With harmonic transition-state theory on RPBE//rev-vdW-DF2, we obtain for the reaction CHC(O)CHC(CH)O* + O* → CHC(O)CC(CH)O* + OH* on Ir(100) a log10 of the forward rate constant in site⁻¹ s⁻¹ at 200 °C and unit coverages of -3.3, a log10 of the forward rate constant in site⁻¹ s⁻¹ at 300 °C and unit coverages of -0.5, a log10 of the forward rate constant in site⁻¹ s⁻¹ at 400 °C and unit coverages of 1.6 and a log10 of the backward rate constant in site⁻¹ s⁻¹ at 300 °C and unit coverages of -9.0.
Calculations on an O atom (bonded to 1 In, 1 Ga and 1 Zn; 3.03 Å from the defect) at interstitial H (charge -1; as a hydroxyl; nearest metals Zn at 2.4 Å, In at 2.7 Å, In at 2.8 Å, In at 2.8 Å and Ga at 3.4 Å) in amorphous indium gallium zinc oxide with an atomic ratio of In:Ga:Zn = 4:2:3 with r²SCAN (remark: such values missed their lab check; a learned potential made the glass; it may ionize in a larger cell; metals trap two of the electrons, and in HSE06 such forms are almost never as stable as charge +1; includes a lasting rearrangement of the glass) yield a ¹⁷O quadrupolar coupling constant C_Q of 2.99 MHz and a quadrupolar asymmetry parameter ηQ of 0.62.
Calculations on Sc(MeCp)3 adsorbed on α-cristobalite SiO2(101) with 4.9 single silanols per nm² (coverage 0.61 per nm², intact) with r2SCAN+rVV10 (remark: partly dissociated, with a bond stretched by over 18%) yield an E_def,surf of 0.32 eV, an adsorbate preparation energy of 0.74 eV and an E_int between the deformed adsorbate and surface of -2.27 eV.
With DD-RSH-CAM, we obtain for interstitial carbon in Zn4SeS3 (P-43m, cubic) (ordered alloy) a nearest-neighbour C–S distance, charge state +4 of 1.70 angstrom, a nearest-neighbour C–S distance, charge state +3 of 1.74 angstrom, a nearest-neighbour C–S distance, charge state +2 of 1.51 angstrom, a nearest-neighbour C–S distance, charge state +1 of 1.58 angstrom, a nearest-neighbour C–S distance, charge state 0 of 1.65 angstrom and a nearest-neighbour C–S distance, charge state -1 of 1.73 angstrom.
Calculations on subsurface interstitial C under the ferromagnetic Ni(111) surface (2.1 C atoms/nm², most stable site up to 2.15 Å deep) with rev-vdW-DF2 yield a maximum relaxation distance of any host atom of 0.21 angstrom and a lattice distortion energy of the host of 0.49 eV.
Calculations on the aqueous reaction Si(CH3)2(OSiH3)(CH=CH2) + H2O → Si(OH)(CH3)2(CH=CH2) + SiH3(OH) (non-ionized species at 1 mol·L⁻¹ in pure water, solvent not modeled explicitly) with PBE0-D3(BJ)/SMD//B3LYP-D4 (remark: checked against only a few measurements) yield a ΔG at 25 °C of 9.3 kJ mol⁻¹.
Calculations on N diffusion within the Σ5 symmetric tilt grain boundary with (310) boundary plane and [001] tilt axis in fcc Cu with GGA-PBEsol (remark: the same calculation in r2SCAN missed its lab check) yield a relative energy of substitutional N, referenced to the most stable N state there of 0.88 eV and an energy penalty for interstitial occupancy by N relative to its most stable state there of 0.00 eV.
Calculations on the ligand transfer F* + Hhfac → hfac* + HF, which hands hfac to a top Al atom (originally bonded to 5 F) on α-phase AlF3(11-20) (simulation cell with a 1.39 nm² cross-section parallel to the surface) with transition-state theory on r2SCAN+rVV10 (remark: this method missed its lab check on barriers) yield a common logarithm of the elementary-step rate constant in s⁻¹ at 150 °C, referenced to the adsorbed state of -2.0, a common logarithm of the elementary-step rate constant in s⁻¹ at 250 °C, referenced to the adsorbed state of 1.0 and a common logarithm of the elementary-step rate constant in s⁻¹ at 350 °C, referenced to the adsorbed state of 3.1.